Task: estimate the HISS result for a silver substitutional in Ge (net spin 1 μB at charge 0 and 2 μB at charge -1) (remark: the spin is unsure; such values missed their lab check).
Answer: Franck–Condon shift dFC in charge state 0, from the geometry of charge state -1 0.07 eV, Huang–Rhys factor for lattice relaxation after the charge-state change -1 → 0, evaluated in charge state 0 6.8, 1D effective phonon energy ħΩ, charge 0, 0/-1 CCD 11 meV, Franck–Condon shift dFC in charge state -1, from the geometry of charge state 0 0.08 eV, Huang–Rhys factor for lattice relaxation after the charge-state change 0 → -1, evaluated in charge state -1 6.6 and 1D effective phonon energy ħΩ, charge -1, 0/-1 CCD 12 meV

Task: estimate the DD-PBE0 on HSE06 geometries result for a germanium substitutional on hafnium in HfSiO₄ (I4₁/amd, tetragonal) (charge -1, spin 1/2, about C2v symmetry, nucleus: Ge with 6 O at 2.07 to 2.20 Å, part of the defect and with the most spin) (remark: this charge is never the stable one).
Answer: local spin population from Voronoi analysis 0.460 electrons

Q: What does HSE06 on r2SCAN geometries give for an O atom (bonded to 1 In and 2 Ga; 2.71 Å from the defect) at an O vacancy (charge 0; the missing O was bonded to 2 In and 2 Ga; nearest metals Ga at 1.5 Å, In at 1.9 Å, In at 2.3 Å, Ga at 2.5 Å and Ga at 3.4 Å) in a-InGaO (In:Ga = 1:2) (remark: such values missed their lab check; a learned potential made the glass)?
A: The ¹⁷O QCC (C_Q) is 6.03 MHz.

Task: estimate the r2SCAN on r2SCAN+rVV10 geometries result for a Ti atom (in ClTi; bonded to Cl, and to 3 Ru of the surface) of the adsorbed product of the step TiCl2* → TiCl* + Cl* (earlier: TiCl4 dissociates at its bond to Cl, then the fragment gives Cl to the face) on bare Ru(0001) (coverage 0.99 per nm²) (remark: the product may have lower forms).
Answer: atoms-in-molecules (AIM) charge on Ti in the ground state 1.44 e, Bader charge of Ti with the core hole (hole charge included) 1.08 e and change in adsorbate Bader electron population from the ground state to the core-hole state (overestimates electron transfer) 1.28

Q: What does PW6B95-D3(BJ)//ωB97X-D3(BJ) give for the gas-phase abstraction Ru(cymene)(tmm) + OH → Ru(cyclo[C(CH(CH3)2)CHCHC(CH2)CHCH])(tmm) + H2O (cymene: p-cymene, tmm: trimethylenemethane) (remark: the same calculation in ωB97M-V missed its lab check on activation energies)?
A: The enthalpic barrier at 298 K from infinitely separated reactants along the doublet reaction path is -48.7 kJ/mol.

Q: What does RPBE//r2SCAN+rVV10 give for the reaction SiH4(g) → SiH3* + H* (dissociative adsorption; SiH3 goes to the Ge atom and H to the Si atom) at the two atoms of one dimer (bare Si and bare Ge) on adsorbate-free Si(001)-(2×1) (2.36 nm² cell) (remark: r2SCAN+rVV10 missed its lab check on barriers)?
A: The activation barrier from the adsorbed state is 0.30 eV, the ΔE‡ measured from the infinitely separated reactants is 0.43 eV, the Ea,rev is 1.73 eV and the effective energy barrier (largest climb from any state to any later state on the path) is 0.43 eV.

Q: What does PBEsol ΔSCF on r2SCAN geometries give for Al on Zr's site next to interstitial F in monoclinic ZrO2 (P21/c) (charge -2, on the O site with 3 Zr at 2.05 to 2.16 Å, atom: O with 1 Al at 1.83 Å, 2 Zr at 2.07 to 2.09 Å and 1 F at 2.39 Å, 1.8 Å from the defect) (remark: such values missed their lab check)?
A: The ΔEB(O 1s) relative to the same site in the perfect lattice is -0.32 eV and the O 1s core-level shift with respect to the site-averaged pristine bulk value is -0.54 eV.

Q: What does r2SCAN meta-GGA give for a gold substitutional on silicon in alpha-Si₃N₄ (P31c, trigonal) (on the 6c site with 4 N neighbours at a mean 1.74 Å)?
A: The d_min(Au–N), q = -3 is 2.04 angstrom and the magnitude of the Au displacement from its lattice site for defect charge -3 is 0.89 angstrom.

Q: What does r2SCAN meta-GGA give for interstitial C at the metastable form of the coincidence interface of Al-terminated θ-CuAl2(001) with Ta-terminated WC-type TaN(0001) (most stable site, one solute atom per 1.08 nm², matched at 3:15 surface cells, rotated by 15°, TaN strained by 0.1% and -3.7%) (remark: an idealized interface, with no sites tried inside the TaN; the clean interface may be only metastable)?
A: The distance between the carbon solute and its closest aluminum neighbor is 2.01 angstrom and the V_Voronoi of the C solute is 10.2 Å3.

Task: estimate the rev-vdW-DF2 result for TiF₃ adsorbate on the silicon-terminated (111) face of TiSi₂ in the C54 structure (remark: this method missed its lab check).
Answer: surface binding energy of the adsorbate, Eb (negative if bound) -1.77 eV and formation energy referenced to solid Ti and gas-phase HF and H₂ -4.97 eV

Q: What does r2SCAN meta-GGA give for a Zn atom (bonded to 4 O; 3.48 Å from the defect) at interstitial H (charge +1; as a hydroxyl; nearest metals Zn at 2.4 Å, Zn at 2.4 Å, Zn at 2.6 Å, Zn at 2.8 Å and Zn at 2.8 Å) in a-GaZnO (Ga:Zn = 1:5) (remark: not checked against measurements; a learned potential made the glass; includes a lasting rearrangement of the glass; without the cell's charged background, about 0.2 eV higher per unit of positive charge; with the core hole its sign may differ)?
A: The initial-state ΔBE(Zn 1s) vs. the Zn mean in the defect-free film is 0.52 eV and the initial-state Zn 1s core-level shift (CLS) from the same atom's binding energy in the pristine structure is -0.07 eV.

Q: What does DFT (PBEsol) give for the band of the antisymmetric Si-H stretch of SiH2 bonded to Cl and Sn (one mode per cell) at the reacting site after the step SiH2Cl2(g) → SiH2Cl* + Cl* (at the two atoms of one dimer (bare Si and bare Sn)) on Si(001)-2×1 with all other surface sites capped by H (2.4 nm² cell) (remark: the product may have lower forms)?
A: The average length of the stretching bonds is 1.497 angstrom.